When Ge2Bi2Se5 (space group Cm) is calculated with r²SCAN, the lattice parameter a is 12.95 Å, the cell length b is 5.793 Å, the lattice constant c is 9.104 Å, the crystallographic density D_x is 6.274 g/cm³, the mean NN distance is 2.648 Å and the cell angle beta (conventional cell) is 132.0 deg.
When substitutional Sn on the Si site (Sn(Si)) in Mn5Si3-type Zr5Si3 (space group P63/mcm) (sublattice concentration 1/12) is calculated with r²SCAN, the lattice parameter a is 8.034 Å, the lattice constant c is 5.595 Å, the mean distance between the dopant and its 11 nearest neighbours is 3.006 Å and the volume change per atom is 1.551 %.
When substitutional Sb on the Pb site (Sb(Pb)) in Pb3Zn3V2TeO14 (space group P321) (sublattice concentration 1/6) is calculated with r²SCAN, the lattice parameter a is 8.642 Å, the lattice constant c is 5.178 Å, the mean distance between the dopant and its 2 nearest neighbours is 1.980 Å and the volume change per atom is -0.483 %.
We ran r²SCAN on substitutional Pb on the In site (Pb(In)) in indium gallium aluminum phosphide (InGa2AlP4) (space group P3m1) (sublattice concentration 1/4) and found that its lattice parameter a is 3.930 Å, its lattice constant c is 13.10 Å, its mean distance between the dopant and its 4 nearest neighbours is 2.640 Å and its volume change per atom is 1.170 %.
We ran r²SCAN on substitutional Co on the Sn site (Co(Sn)) in NiAs-type IrSn (8.33% Co doping) and found that its lattice parameter a is 3.961 Å, its lattice constant c is 5.621 Å, its mean distance between the dopant and its 6 nearest neighbours is 2.562 Å and its volume change per atom is -1.629 %.
We ran r²SCAN on N substituting for O in RuO2 (space group P42/mnm) (6.25% N) and found that its lattice parameter a is 4.521 Å, its lattice constant c is 3.072 Å, its mean distance between the dopant and its 3 nearest neighbours is 1.891 Å and its volume change per atom is 0.341 %.
We ran PBEsol on substitutional Ag on the Fe site (Ag(Fe)) (next to 4 Fe and 4 Ge) in D03 Fe3Ge (8.33% Ag doping) and found that its lattice parameter a is 5.714 Å, its mean distance between the dopant and its 8 nearest neighbours is 2.563 Å and its volume change per atom is 4.464 %.
When Cu3Sn (space group P63/mmc) is calculated with r²SCAN, the lattice parameter a is 5.515 Å and the lattice constant c is 4.267 Å.
We ran r²SCAN+D3(BJ) on substitutional Ir on the Nb site (Ir(Nb)) in 2H-niobium disulfide (space group P63/mmc) (sublattice concentration 1/8) and found that its lattice parameter a is 3.304 Å, its lattice constant c is 12.01 Å, its mean distance between the dopant and its 6 nearest neighbours is 2.424 Å and its volume change per atom is -1.266 %.
When substitutional Li on the Ga site (Li(Ga)) (site 4 of 4) in Ga7Al3 intermetallic (space group P-1) (sublattice concentration 1/28) is calculated with PBEsol, the lattice parameter a is 2.919 Å, the cell length b is 5.709 Å, the lattice constant c is 10.82 Å, the mean distance between the dopant and its 12 nearest neighbours is 2.847 Å and the volume change per atom is 0.679 %.
When substitutional Sb on the Pb site (Sb(Pb)) (site 1 of 4) in Pb4S3Te (space group Pm) (sublattice concentration 1/16) is calculated with r²SCAN+rVV10, the lattice parameter a is 6.112 Å, the cell length b is 4.309 Å, the lattice constant c is 8.654 Å, the mean distance between the dopant and its 6 nearest neighbours is 3.029 Å and the volume change per atom is -0.681 %.
When tantalum tin sulfide (TaSn3S8) (space group C2/m) is calculated with r²SCAN+D3(BJ), the lattice parameter a is 13.36 Å, the cell length b is 3.579 Å, the lattice constant c is 12.85 Å, the crystallographic density D_x is 4.875 g/cm³, the mean NN distance is 2.515 Å and the cell angle beta (conventional cell) is 118.4 deg.
We ran r²SCAN on substitutional Al on the Ni site (Al(Ni)) in strontium nickel iridium oxide (Sr3NiIrO6) (space group R-3c) (sublattice concentration 1/4) and found that its lattice parameter a is 9.571 Å, its lattice constant c is 11.10 Å, its mean distance between the dopant and its 6 nearest neighbours is 1.994 Å and its volume change per atom is -0.538 %.
When Cd5SSe4 (space group I-4) is calculated with r²SCAN, the lattice parameter a is 9.614 Å and the lattice constant c is 6.082 Å.
We ran r²SCAN on RbKAuSb (space group Amm2) and found that its lattice parameter a is 6.778 Å, its cell length b is 10.76 Å and its lattice constant c is 7.920 Å.
We ran r²SCAN on Mg2Zn3Se4Te (space group R3m) and found that its lattice parameter a is 4.140 Å and its lattice constant c is 51.32 Å.
We ran r²SCAN on substitutional Ga on the Si site (Ga(Si)) in Y2Fe2CSi2 (space group C2/m) (sublattice concentration 1/8) and found that its lattice parameter a is 10.56 Å, its cell length b is 3.934 Å, its lattice constant c is 6.743 Å, its mean distance between the dopant and its 3 nearest neighbours is 2.366 Å and its volume change per atom is 0.850 %.
When Cd2Zn2SSe3 (space group P3m1) is calculated with r²SCAN, the lattice parameter a is 4.112 Å and the lattice constant c is 13.59 Å.
When substitutional Ba on the Cs site (Ba(Cs)) in Cs2GeAs2 (space group Ibam) (12.5% Ba doping) is calculated with r²SCAN, the lattice parameter a is 7.562 Å, the cell length b is 14.48 Å, the lattice constant c is 6.668 Å, the mean distance between the dopant and its 10 nearest neighbours is 3.705 Å and the volume change per atom is -2.548 %.
When In substituting for Ca in CaSO4 (space group I41/a) (1 in 8) is calculated with r²SCAN, the lattice parameter a is 4.860 Å, the lattice constant c is 11.68 Å, the mean distance between the dopant and its 8 nearest neighbours is 2.530 Å and the volume change per atom is 0.889 %.
We ran r²SCAN on In5Te2SeS2 (space group C2/m) and found that its lattice parameter a is 7.213 Å, its cell length b is 4.164 Å and its lattice constant c is 17.71 Å.
When substitutional Li on the Pd site (Li(Pd)) (next to 2 Mn, 2 Ni and 8 Pd) in MnPd6Ni intermetallic (space group P4/mmm) (sublattice concentration 1/24) is calculated with r²SCAN, the lattice parameter a is 3.851 Å, the lattice constant c is 7.770 Å and the mean distance between the dopant and its 12 nearest neighbours is 2.708 Å.
When substitutional Ru on the Co site (Ru(Co)) (site 2 of 4) in Rh3Co7 intermetallic (space group P-6m2) (14.3% Ru doping) is calculated with r²SCAN, the lattice parameter a is 2.612 Å, the lattice constant c is 20.64 Å, the mean distance between the dopant and its 12 nearest neighbours is 2.598 Å and the volume change per atom is 2.712 %.
When Pb substituting for Sn in BaCu2SnSe4 (space group Ama2) (1 in 4) is calculated with r²SCAN, the lattice parameter a is 11.13 Å, the cell length b is 11.36 Å, the lattice constant c is 6.809 Å, the mean distance between the dopant and its 4 nearest neighbours is 2.692 Å and the volume change per atom is 0.711 %.